Simulation summary

Formula & Symmetry & Case & Functional & Remark & Formation energy [eV] \\
\hline
Ni2Co2Si3Ge5 & Cm & neutral Ge_{Si} center (site 2 of 3), 36-atom cell, from the pure elements & GGA-PBEsol & - & 0.28 \\
Al4P2AsSb & I-4 & neutral Va_{P} center (site 1 of 2), 40-atom cell, from the pure elements & HSE & doubtful: it includes the strain energy of another functional's geometry & 3.79 \\
FeCo2PdNi4 & P-4m2 & neutral Fe-on-Pd antisite, 32-atom cell, from the pure elements & BEEF-vdW & doubtful: it includes the strain energy of another functional's geometry & -0.31 \\
Zn3CdCsAs3 & Pmm2 & neutral Zn_{i} center, 32-atom cell, from the pure elements & r²SCAN+rVV10 & - & 2.08 \\
LuHCl & - & neutral Va_{Cl} center in a sheet, 24-atom cell, from the pure elements & optB88-vdW & doubtful: it includes the strain energy of another functional's geometry & 4.38 \\
ScHf3Ir12 & P4/mmm & neutral Ir vacancy (site 4 of 5), 32-atom cell, from the pure elements & r²SCAN & doubtful & 2.37 \\
Sn4InNi2Y4 & P-1 & neutral In_{i} center, 33-atom cell, from the pure elements & PET-OMAD-S (machine-learned potential) & - & 1.14 \\
Cu2GeSe3 & P31m & neutral Va_{Se} center (next to 2 Cu and 2 Ge), 36-atom cell, from the pure elements & r²SCAN & - & 0.50 \\
InMg5 & Cmmm & neutral Va_{Mg} center (site 3 of 3), 36-atom cell, In-rich & MACE-MPA-0 (machine-learned potential) & - & 0.61 \\
TiHf5C6 & P-3m1 & neutral Va_{C} center (site 3 of 3), 36-atom cell, from the pure elements & PET-OMat-S (machine-learned potential) & - & 1.03 \\
PdCa3Ge3 & Cmcm & neutral Ge_{i} center, 28-atom cell, from the pure elements & r²SCAN & doubtful: a label or description may not fit the structure that was computed & 1.24 \\
LaRu2Sb2 & P4/nmm & neutral Ru vacancy (5-fold site), 30-atom cell, from the pure elements & optB88-vdW & doubtful: it includes the strain energy of another functional's geometry & -0.03 \\
Al5GaP3As3 & Pmm2 & neutral Va_{P} center (site 3 of 3), 24-atom cell, from the pure elements & r²SCAN & - & 3.93 \\
Y4O & Pm-3m & neutral O vacancy, 35-atom cell, Y-rich & r²SCAN & - & -0.23 \\
Ni3Fe2Ca & P6/mmm & neutral Va_{Fe} center, 36-atom cell, from the pure elements & r²SCAN+rVV10 & - & 1.30 \\
La2FeZnO6 & R-3 & neutral O vacancy, 40-atom cell, from the pure elements & r²SCAN & - & 2.30 \\
HfTi6SiC4 & P-6m2 & neutral Ti vacancy (site 2 of 3), 48-atom cell, from the pure elements & GGA-PBEsol & - & 5.00 \\
Ti2NbMn3 & P4/mmm & neutral Mn vacancy (next to 8 Ti), 24-atom cell, from the pure elements & r²SCAN & doubtful & 2.19 \\
Mn2MgP2O8F2 & P1 & neutral Va_{F} center (next to 1 Mg and 1 Mn), 30-atom cell, from the pure elements & HSE & - & 3.75 \\
Ga3AuSc4 & P4/mmm & neutral Sc_{Ga} center (site 1 of 2), 32-atom cell, from the pure elements & GGA-PBEsol & doubtful & 1.24 \\
TiMo3Se5Te3 & P1 & neutral Mo vacancy (site 1 of 3), 24-atom cell, from the pure elements & MS-PBEl & doubtful: it includes the strain energy of another functional's geometry & 4.22 \\
Hg3Cd3S4Te2 & P3m1 & neutral Va_{Hg} center (site 3 of 3), 48-atom cell, from the pure elements & AM05 & doubtful: it includes the strain energy of another functional's geometry & 1.04 \\
Al6AuBa & P4/mmm & neutral Al_{i} center, 32-atom cell, from the pure elements & HSE & doubtful: it includes the strain energy of another functional's geometry & 1.33 \\
H2ZnSO5 & C2/c & neutral Zn vacancy, 36-atom cell, from the pure elements & r²SCAN+rVV10 & - & 7.37 \\